Calculated properties

rev-vdW-DF2 run on BO(ads) → B(ads) + O(ads) on γ-TiAl(110) (Al-terminated) finished: B-O distance in the transition state (breaking bond) = 2.16 Å, magnitude of the transition state's imaginary frequency (rigid slab) = 157 cm-1, net Bader charge on the adsorbate in the transition state = -3.09 e, zero-point correction to the forward barrier = -0.04 eV
rev-vdW-DF2 run on BH₂OC(CH₃)(CHC(CH₃)(O))* → acac* + BH₂* on Cu(111), acac: acetylacetonate finished: B-O distance in the transition state (breaking bond) = 2.40 Å, magnitude of the transition state's imaginary frequency (rigid slab) = 113 cm-1, net Bader charge on the adsorbate in the transition state = -0.79 e, zero-point correction to the forward barrier = -0.06 eV